With derived from the RPA on formation and cohesion (on r2SCAN's orbitals), we obtain for rhombohedral Pd3Te8 (R-3) a compound formation energy per tellurium atom in the random phase approximation of -0.32 eV.